Calculated properties

With HSE06 ΔSCF on r²SCAN+rVV10 geometries, we obtain for an F atom (bonded to 2 Ti of the surface) of reacted NF3 (split into NO (with O from the slab, with no bond to the surface) and 3 × F (on Ti)) on hydroxylated anatase TiO2(001) surface (4.7 terminal OH/nm²) (coverage 0.78 per nm²) (remark: not checked against measurements; the real surface's full reconstruction is left out; other products may be lower) a F 1s core-electron binding energy shift (ΔCEBE) relative to F bound to N in an isolated NF3 molecule of -4.24 eV.

Calculations on vacancy-mediated sulfur diffusion on the phosphorus sublattice in GaP (path: the lowest for long-range travel, charge -2) with r2SCAN (remark: a rival form or path lies close; not checked against measurements) yield a minimum eigenvalue of ΔP_ij = P_ij(saddle) − ⟨P_ij(ground state)⟩, averaged over orientations, P being the elastic dipole tensor (positive for expansion) of -23.0 eV, an intermediate principal value of the saddle-point elastic dipole tensor relative to the orientation-averaged ground state (positive = expansive) of 6.9 eV and a max. principal value of the migration dipole tensor, transition state minus orientational average of the ground state (> 0 for expansion) of 9.1 eV.